DFT results

According to v2-sregTM, TiTaO4 (P2/c) has a density of states within about 0.4 eV of the Fermi level of 0.326 states/eV per atom, a spin polarisation near the Fermi level of 82.82 % and a largest spin moment on one atom of 0.780 μB.
According to HISS, a neutral Si vacancy in orthorhombic TiNiSi (Pnma) (24-atom cell) has a density of states within about 0.4 eV of the Fermi level of 0.343 states/eV per atom.
At the r2SCAN level, substitutional Mg on the Cr site (Mg_Cr) in NiCr2Te4 (I4_1/amd) (1/8 substitution) (remark: doubtful) shows a density of states within about 0.4 eV of the Fermi level of 0.499 states/eV per atom, a spin polarisation near the Fermi level of 39.21 %, a net spin moment of the cell of 14.98 μB and a largest spin moment on one atom of 3.220 μB.
According to LDA, substitutional Sb on the Si site (Sb_Si) in Zr5Si3N (P6_3/mcm) (1/12 substitution) has a density of states within about 0.4 eV of the Fermi level of 0.438 states/eV per atom.
At the HSE06 level, Mn substituting for Co in RhCoZnSn (F-43m) (25% Mn) shows a density of states within about 0.4 eV of the Fermi level of 0.259 states/eV per atom, a spin polarisation near the Fermi level of -4.18 % and a largest spin moment on one atom of 4.232 μB.
According to HSE12, a neutral interstitial N atom (N_i) in Mg8Rh2Au (P-1) (33-atom host supercell) has a density of states within about 0.4 eV of the Fermi level of 0.255 states/eV per atom.
At the r2SCAN+rVV10 level, Cu substituting for Ni (next to 3 Ga, 1 La, 3 Ni and 3 Y) in LaYNi4Ga2 (P-6m2) (1 in 16) shows a density of states within about 0.4 eV of the Fermi level of 0.597 states/eV per atom.
According to r2SCAN+SOC, Zr2PbC (P63/mmc) has a density of states within about 0.4 eV of the Fermi level of 0.404 states/eV per atom.
At the HSE06 level, substitutional N on the Se site (N_Se) (site 2 of 3) in Y6AsSe5 (C2/m) (1/15 substitution) shows a density of states within about 0.4 eV of the Fermi level of 0.344 states/eV per atom.
At the HSE06 level, Ta2CoSi2 (Immm) shows a density of states within about 0.4 eV of the Fermi level of 0.407 states/eV per atom, a shear modulus (Hill average) of 151.3 GPa, a Young's modulus (Hill average) of 376.4 GPa, a Poisson's ratio (Hill average) of 0.244, a longitudinal speed of sound in a polycrystal of 6.226 km/s and a transverse speed of sound in a polycrystal of 3.623 km/s.
According to HSE06, substitutional Cl on the S site (Cl_S) (site 2 of 3) in Sc5GeS5 (C2/m) (1/20 substitution) has a density of states within about 0.4 eV of the Fermi level of 0.206 states/eV per atom.
At the r2SCAN level, Ba3TaNbCrO9 (P3m1) shows a density of states within about 0.4 eV of the Fermi level of 0.139 states/eV per atom, a spin polarisation near the Fermi level of -87.22 % and a largest spin moment on one atom of 2.372 μB.
At the PBEsol level, substitutional Bi on the Ge site (Bi_Ge) (site 1 of 4) in Ge4C (P-1) (1/24 substitution) shows a density of states within about 0.4 eV of the Fermi level of 0.143 states/eV per atom.
According to HSE06, LaPt2B2C (I4/mmm) has a density of states within about 0.4 eV of the Fermi level of 0.288 states/eV per atom.
According to SCAN+rVV10, a neutral N vacancy defect (Vac_N) in ZrMo2N3 (P6_3/mcm) (36-atom host supercell) has a density of states within about 0.4 eV of the Fermi level of 0.448 states/eV per atom.
At the HSE03 level, Pt substituting for Ni in ScRhNi4 (F-43m) (1 in 16) (remark: doubtful: the cells may be in different spin or electronic states, so their differences needn't come from the stated change) shows a density of states within about 0.4 eV of the Fermi level of 0.463 states/eV per atom, a spin polarisation near the Fermi level of -47.36 %, a net spin moment of the cell of 12.57 μB and a largest spin moment on one atom of 0.966 μB.
According to PBEsol, CoNiGe4 (Fmmm) has a density of states within about 0.4 eV of the Fermi level of 0.393 states/eV per atom.
At the r2SCAN level, the neutral vanadium self-interstitial in PtV2Se6 (C2/m) (27-atom host supercell) shows a density of states within about 0.4 eV of the Fermi level of 0.359 states/eV per atom, a spin polarisation near the Fermi level of 71.39 %, a net spin moment of the cell of 11.09 μB and a largest spin moment on one atom of 1.925 μB.
According to LAK, a neutral Zn vacancy defect (Vac_Zn) (site 2 of 4) in Mg3AgZn8 (P3m1) (36-atom host supercell) has a density of states within about 0.4 eV of the Fermi level of 0.231 states/eV per atom.
At the optB88-vdW level, a neutral B interstitial in CuIn (P63/mmc) (24-atom cell) (remark: doubtful) shows a density of states within about 0.4 eV of the Fermi level of 0.337 states/eV per atom.
At the r2SCAN level, substitutional Ga on the Zn site (Ga_Zn) in Mg5Zn (R32) (1/8 substitution) shows a density of states within about 0.4 eV of the Fermi level of 0.314 states/eV per atom.
At the r2SCAN level, P substituting for Bi in Y4GeBiSe2 (P2/m) (1 in 4) shows a density of states within about 0.4 eV of the Fermi level of 0.256 states/eV per atom.
According to r2SCAN+SOC, Au8Cu7Mo (Cmmm) (long dopant–dopant distance) has a density of states within about 0.4 eV of the Fermi level of 0.415 states/eV per atom.
According to HSE06+D3(BJ), Sb substituting for Se (site 5 of 5) in Hf3TiSe5Te3 (P3m1) (20% Sb) has a density of states within about 0.4 eV of the Fermi level of 0.227 states/eV per atom.